Calculated properties

1. silicon, B–vacancy pair (B_{Si}–Vac_{Si}), charge 0, spin 1/2, about Cs symmetry, nucleus: Si with 3 Si at 2.37 to 2.47 Å, 3.7 Å from the atom with the most spin, mean of 2 alike: r2SCAN on HSE06 geometries net unpaired spin inside the atomic Voronoi polyhedron 0.036 electrons